Calculated properties

HfSn$_3$Te$_4$ in I4mm by r²SCAN+rVV10 (remark: doubtful: the cell and its end members may not have kept one structure) -> ΔH$_{mix}$ relative to HfTe (P4/nmm) and SnTe (P4/nmm) 231.5 meV/atom
tetragonal HfSnTe2 in P4mm, no. 99 by r²SCAN+rVV10 (remark: doubtful: the cell and its end members may not have kept one structure) -> ΔH$_{mix}$ relative to HfTe (P4/nmm) and SnTe (P4/nmm) 218.1 meV/atom